Simulation summary

Within strained cells' stresses (r²SCAN+rVV10), Sb2Se3 [Pnma, No. 62] is found to have a longitudinal modulus, as AMSET was given it of 45 GPa.
Within strained cells' stresses (r²SCAN+rVV10), Be2TeSe [I-42d] is found to have a longitudinal modulus, as AMSET was given it of 136 GPa.
In2TeSe4 [I4/m, No. 87] was studied in strained cells' stresses (r²SCAN+rVV10), where its longitudinal modulus, as AMSET was given it equals 51 GPa.
silver zinc tin telluride (Ag2ZnSnTe4) [I-4, No. 82] was studied in strained cells' stresses (r²SCAN+rVV10), where its longitudinal modulus, as AMSET was given it equals 67 GPa.
half-Heusler ScNiSb was studied in strained cells' stresses (r²SCAN), where its longitudinal modulus, as AMSET was given it equals 212 GPa.
Cd4Te2SeS [I-42m] was studied in strained cells' stresses (r²SCAN+rVV10), where its longitudinal modulus, as AMSET was given it equals 68 GPa.
Within strained cells' stresses (r²SCAN+rVV10), BiSb3Te6 [R3m, No. 160] is found to have a longitudinal modulus, as AMSET was given it of 57 GPa.
Within strained cells' stresses (r²SCAN), La3SbN2 [P21/m, No. 11] (temperature: 600, bands: hse06, carriers: electrons, doping: 19) is found to have a longitudinal modulus, as AMSET was given it of 60 GPa.
Within strained cells' stresses (r²SCAN), W2SbAs3O12 [Pm, No. 6] is found to have a longitudinal modulus, as AMSET was given it of 118 GPa.
Within strained cells' stresses (r²SCAN), ScAlCO [R-3m, No. 166] (temperature: 300, bands: hse06, carriers: electrons, doping: 19) is found to have a longitudinal modulus, as AMSET was given it of 358 GPa.
magnesium tin oxide (MgSn2O3) [Pnma, No. 62] was studied in strained cells' stresses (r²SCAN), where its longitudinal modulus, as AMSET was given it equals 98 GPa.
Within strained cells' stresses (r²SCAN), Ag2MgSiSe4 [I-4] (temperature: 600, bands: hse06, carriers: electrons, doping: 19) is found to have a longitudinal modulus, as AMSET was given it of 71 GPa.
Within strained cells' stresses (r²SCAN+rVV10), RbLiTe [P4/nmm] is found to have a longitudinal modulus, as AMSET was given it of 36 GPa.
rhombohedral Bi2Te3 [R-3m, No. 166] (temperature: 600, bands: hse06, carriers: holes, doping: 19) was studied in strained cells' stresses (r²SCAN+rVV10), where its longitudinal modulus, as AMSET was given it equals 54 GPa.
Within strained cells' stresses (r²SCAN+rVV10), CuZn2GaTe4 [I-42m] is found to have a longitudinal modulus, as AMSET was given it of 90 GPa.
Within strained cells' stresses (r²SCAN), gamma-B is found to have a longitudinal modulus, as AMSET was given it of 557 GPa.